crystal	symmetry	system	functional	remark	result
BaMnAsF(101)	#129	As-terminated, with MnF beneath	r²SCAN	-	E_SS − E_V (filled surface states) 0.20 eV; tensile surface stress τ averaged over in-plane directions 0.3 N/m
scheelite-type sodium perrhenate(101)	-	O-terminated, with O, Re and O beneath	r²SCAN	-	E_SS − E_V (filled surface states) 0.37 eV; tensile surface stress τ averaged over in-plane directions 0.5 N/m
strontium hexafluorozirconate (SrZrF₆)	#67	(111) slab, terminated by F (out of SrF), with F, F, Sr (out of SrF) and ZrF beneath	r²SCAN	-	E_SS − E_V (filled surface states) 0.71 eV; tensile surface stress τ averaged over in-plane directions 0.9 N/m
Rh2O3(II)-type indium(III) oxide(001)	-	terminated by half a plane of O, with O and In beneath	r²SCAN	-	E_SS − E_V (filled surface states) 0.54 eV; tensile surface stress τ averaged over in-plane directions 2.2 N/m
M-YTaO4	C2/c	(110) surface, ending in YO over O	r²SCAN	-	E_SS − E_V (filled surface states) 0.10 eV; tensile surface stress τ averaged over in-plane directions 1.5 N/m
mullite-type Al₅O₆(BO₃)	-	(010) slab, Al-terminated, with half a plane of O, B, half a plane of O and 2 Al beneath	r²SCAN	-	E_SS − E_V (filled surface states) 0.77 eV; tensile surface stress τ averaged over in-plane directions 2.5 N/m
CuMg₉O₁₀(301̄)	#12	CuMg₉O₁₀-terminated, with CuMg₉O₁₀ beneath	r²SCAN	-	E_SS − E_V (filled surface states) 0.12 eV; E_CBM − E_SS (lowest unoccupied surface state) 0.29 eV; tensile surface stress τ averaged over in-plane directions 4.5 N/m
CaMoO4	C2/m	(110) surface, ending in O over O and Ca	r²SCAN	-	E_SS − E_V (filled surface states) 0.15 eV; tensile surface stress τ averaged over in-plane directions 0.6 N/m
Ba₃Mo₂O₂(PO₄)₄(011̄)	#2	terminated by O (out of BaO₂P), with O, BaOP (out of BaO₂P) and 2 O beneath	r2SCAN+U	-	E_SS − E_V (filled surface states) 0.44 eV; tensile surface stress τ averaged over in-plane directions 0.6 N/m
LaAgTiO₄(001)	#129	Ag-terminated, with O beneath	r²SCAN	-	E_SS − E_V (filled surface states) 0.13 eV; tensile surface stress τ averaged over in-plane directions 1.6 N/m
layered perovskite strontium pyroniobate(150)	#36	SrO₂-terminated, with Nb beneath	r²SCAN	-	E_SS − E_V (filled surface states) 0.48 eV; tensile surface stress τ averaged over in-plane directions 0.1 N/m
CaGeSiO₅(100)	#15	O-terminated, with O and CaGeSiO beneath	r²SCAN	-	E_SS − E_V (filled surface states) 0.37 eV; E_CBM − E_SS (lowest unoccupied surface state) 0.67 eV; tensile surface stress τ averaged over in-plane directions 2.7 N/m
CsTbP₄O₁₂(101̄)	#4	terminated by half a plane of O, with 2 O, half a plane of O and TbP beneath	r²SCAN	4f levels left out	E_SS − E_V (filled surface states) 0.68 eV; E_CBM − E_SS (lowest unoccupied surface state) 0.17 eV; tensile surface stress τ averaged over in-plane directions 0.2 N/m
Sr3MgPtO6	R-3c	(11-20) surface, ending in 2 Sr over 2 O	r²SCAN	-	E_SS − E_V (filled surface states) 0.10 eV; E_CBM − E_SS (lowest unoccupied surface state) 0.65 eV; tensile surface stress τ averaged over in-plane directions 1.4 N/m
La5CuTi2O7S5	Pnma	(001) surface, ending in S over half a plane of La, LaS and O	r²SCAN	-	E_SS − E_V (filled surface states) 0.45 eV; E_CBM − E_SS (lowest unoccupied surface state) 0.21 eV; tensile surface stress τ averaged over in-plane directions 0.7 N/m
MgCl₂·H₂O(102)	#62	terminated by half a plane of Cl, with Cl beneath	r2SCAN+rVV10	-	E_SS − E_V (filled surface states) 1.18 eV; E_CBM − E_SS (lowest unoccupied surface state) 0.31 eV; tensile surface stress τ averaged over in-plane directions 0.2 N/m
nickel trifluoride (NiF₃)	#148	(0001) slab, terminated by half a plane of Ni, with 3 F beneath	r2SCAN+U	The electron affinity lies outside the usual range, so it may be wrong	E_SS − E_V (filled surface states) 0.64 eV; tensile surface stress τ averaged over in-plane directions -1.5 N/m
Na₅H₂₉I₂O₂₄(101)	#2	terminated by 3 H, with H beneath	r2SCAN+rVV10	-	E_SS − E_V (filled surface states) 0.30 eV; tensile surface stress τ averaged over in-plane directions 0.5 N/m
Ba₃Hf₂TiO₉(101̄2)	#164	terminated by half a plane of O, with Ba₃Hf₂TiO₃ beneath	r²SCAN	-	E_SS − E_V (filled surface states) 0.52 eV; tensile surface stress τ averaged over in-plane directions -0.1 N/m
La₃NiAlS₇(112̄0)	#173	terminated by half a plane of S, with half a plane of Ni₂Al₂S₂, half a plane of S and La beneath	r²SCAN	-	E_SS − E_V (filled surface states) 0.50 eV; E_CBM − E_SS (lowest unoccupied surface state) 0.49 eV; tensile surface stress τ averaged over in-plane directions -0.1 N/m
praseodymium metaphosphate (PrP₃O₉)	#20	(010) slab, terminated by 2 O, with 2 P beneath	r²SCAN	4f levels left out	E_SS − E_V (filled surface states) 1.34 eV; E_CBM − E_SS (lowest unoccupied surface state) 0.15 eV; tensile surface stress τ averaged over in-plane directions 1.5 N/m
pyrochlore Y₂Mn₂O₇(211)	-	terminated by half a plane of YMn, with 2 O beneath	r2SCAN+U	-	E_SS − E_V (filled surface states) 0.74 eV; E_CBM − E_SS (lowest unoccupied surface state) 0.39 eV; tensile surface stress τ averaged over in-plane directions -0.5 N/m
Sr₂Ca₂P₂O(001)	#139	Sr-terminated, with P beneath	r²SCAN	-	E_SS − E_V (filled surface states) 0.14 eV; tensile surface stress τ averaged over in-plane directions 1.0 N/m
SrV₂O₅(021)	#59	O-terminated, with O and V beneath	r2SCAN+U	-	E_SS − E_V (filled surface states) 0.76 eV; E_CBM − E_SS (lowest unoccupied surface state) 0.27 eV; tensile surface stress τ averaged over in-plane directions 0.4 N/m
C10H4O4Pb	P-1	(101) surface, ending in PbO over PbH8C19O5	r2SCAN+rVV10	-	E_SS − E_V (filled surface states) 0.17 eV; tensile surface stress τ averaged over in-plane directions 0.0 N/m
ilmenite-type NiMnO₃(011̄2)	#148	O-terminated, with O and Ni beneath	r2SCAN+U	-	E_SS − E_V (filled surface states) 0.29 eV; E_CBM − E_SS (lowest unoccupied surface state) 0.41 eV; tensile surface stress τ averaged over in-plane directions 0.3 N/m
Ba₂MgGe₂O₇(100)	#113	O-terminated, with Ba beneath	r²SCAN	-	E_SS − E_V (filled surface states) 1.04 eV; tensile surface stress τ averaged over in-plane directions 0.3 N/m
t-lanthanum vanadate(100)	-	O-terminated, with LaVO₂ beneath	r²SCAN	-	E_SS − E_V (filled surface states) 0.36 eV; tensile surface stress τ averaged over in-plane directions 0.9 N/m
GaTaF₆(110)	#225	terminated by 2 F, with GaTaF₂ beneath	r²SCAN	-	E_SS − E_V (filled surface states) 0.59 eV; tensile surface stress τ averaged over in-plane directions 0.4 N/m
Sr2Mn(PO4)(P2O7)	P21/c	(011) surface, ending in SrO4 over O	r2SCAN+U	-	E_SS − E_V (filled surface states) 0.33 eV; E_CBM − E_SS (lowest unoccupied surface state) 0.21 eV; tensile surface stress τ averaged over in-plane directions 1.1 N/m
Mg₃WN₄(010)	#31	Mg₂N₂-terminated, with MgWN beneath	r²SCAN	-	E_SS − E_V (filled surface states) 0.37 eV; E_CBM − E_SS (lowest unoccupied surface state) 0.69 eV; tensile surface stress τ averaged over in-plane directions -0.8 N/m
SrBi₂O₆(101̄2)	#193	O-terminated, with O and Bi beneath	r²SCAN	-	E_SS − E_V (filled surface states) 0.35 eV; tensile surface stress τ averaged over in-plane directions 0.6 N/m